With BEEF-vdW, we obtain for W2ReS4Se2 (Cm, No. 8) (2 GPa) a D(E) averaged from about 0.2 eV below to about 0.2 eV above EF of 0.506 states/eV per atom.
With SCAN, we obtain for Hf4N3 (R-3m) a D(E) averaged from about 0.2 eV below to about 0.2 eV above EF of 0.326 states/eV per atom.
Calculations on Ru2Ta2C3 (C2/m) (on the lattice of Cr2Ta2C3) with BLYP yield a D(E) averaged from about 0.2 eV below to about 0.2 eV above EF of 0.502 states/eV per atom.
With vdW-DF-cx, we obtain for MgHf2B6 (P6/mmm, No. 191) a D(E) averaged from about 0.2 eV below to about 0.2 eV above EF of 0.162 states/eV per atom.
With r²SCAN, we obtain for Ni2Fe (P2/m) (+3.6% shear strain between [010] and [001]) a D(E) averaged from about 0.2 eV below to about 0.2 eV above EF of 0.751 states/eV per atom, a spin polarization near the Fermi level of -64.70 % and a largest single-site spin moment (m_max) of 2.936 μB.
With r²SCAN, we obtain for Ni2AuAgSn4 (P2/m, No. 10) a D(E) averaged from about 0.2 eV below to about 0.2 eV above EF of 0.419 states/eV per atom, a GH of 38.06 GPa, a VRH Young's modulus of 101.4 GPa, a Hill-averaged Poisson ratio of 0.332, an isotropic aggregate VP of 3.994 km s⁻¹ and an isotropic aggregate VS of 2.003 km s⁻¹.
Calculations on HfZrCo2Zn2 (Amm2) (+3% shear strain between [010] and [100]) with PBEsol yield a D(E) averaged from about 0.2 eV below to about 0.2 eV above EF of 0.568 states/eV per atom, an E_strained − E_unstrained of 4.566 meV per atom and a shear stress of 3.337 GPa.
Calculations on MgTaCo4Ga2 (P4/mmm) (+0.75% uniaxial strain along [110]) with r²SCAN yield a D(E) averaged from about 0.2 eV below to about 0.2 eV above EF of 0.486 states/eV per atom, a spin polarization near the Fermi level of 45.77 %, a largest single-site spin moment (m_max) of 0.556 μB, an E_strained − E_unstrained of 0.314 meV per atom and a σ (uniaxial, tension positive) of 1.205 GPa.
Calculations on CuAg6Sb2 (P-62m, No. 189) with PBEsol (remark: doubtful: the k-mesh, or the interpolation on it, may be too coarse) yield a D(E) averaged from about 0.2 eV below to about 0.2 eV above EF of 0.296 states/eV per atom.
With LDA, we obtain for IrCo5 (P-62m, No. 189) a D(E) averaged from about 0.2 eV below to about 0.2 eV above EF of 1.320 states/eV per atom, a spin polarization near the Fermi level of -3.52 % and a largest single-site spin moment (m_max) of 1.664 μB.
Calculations on NbMoAl6 (P4/mmm, No. 123) ([001] axis strained uniaxially by -3%) with HSEsol yield a D(E) averaged from about 0.2 eV below to about 0.2 eV above EF of 0.312 states/eV per atom, an E_strained − E_unstrained of 13.09 meV per atom and a σ (uniaxial, tension positive) of -8.838 GPa.
With LDA, we obtain for Fe4TiSi3 (P4/mmm, No. 123) (ε_biax = +2% in the (001) plane, all other strains zero) a D(E) averaged from about 0.2 eV below to about 0.2 eV above EF of 0.301 states/eV per atom.